Simulation summary

Task: estimate the optB88-vdW//r²SCAN+rVV10 result for the reaction Ru(tmm)(CO)3 → Ru(tmm)(CO)2* + CO (Ru(tmm)(CO)3 = tricarbonyl(trimethylenemethane)ruthenium) on hydroxylated α-cristobalite SiO$_2$(101) (4.9 single silanols/nm²) (1.63 nm² supercell) (remark: r2SCAN+rVV10 missed its lab check on barriers; a lower path may exist).
Answer: transition-state energy relative to the adsorbed state 1.61 eV and transition-state energy relative to the separated reactants 0.90 eV